DFT results

| Crystal | Symmetry | Functional | Result |
|---|---|---|---|
| Na<sub>2</sub>PtH<sub>4</sub> | P4/mmm, #123 | HSE06 | theoretical minimum direct band gap 0.95 eV; crystallographic density D<sub>x</sub> 4.52 g/cm3; energy relative to the most stable decomposition products 5 meV per atom |
| BaAu<sub>2</sub>Se<sub>2</sub> | P4<sub>1</sub>2<sub>1</sub>2, #92 | HSE06 | theoretical minimum direct band gap 2.05 eV |
| PbTi(AsO4)2 | C2/m | HSE06 | theoretical minimum direct band gap 4.08 eV |
| AgBe3AlTe5 | P1 | HSE06 | theoretical minimum direct band gap 3.03 eV; crystallographic density D<sub>x</sub> 5.23 g/cm3; energy relative to the most stable decomposition products 34 meV per atom |